monoclinic HfO2, (Cu_i + In_Hf) complex, charge -1, spin 1/2, about C1 symmetry, nucleus: Hf with 7 O at 2.08 to 2.30 Å and 1 Cu at 2.58 Å, 2.58 Å from the atom with the most spin
functional: HSE06
remark: hardly checked against measurements for such a metal; this charge is never the stable one; the orbital term is left out, and may be large; the isotropic part lacks core polarization
¹⁷⁷Hf isotropic hyperfine parameter a_iso: 32.4 MHz
dipolar ¹⁷⁷Hf hyperfine coupling constant T (A∥ = a_iso + 2T): 8.70 MHz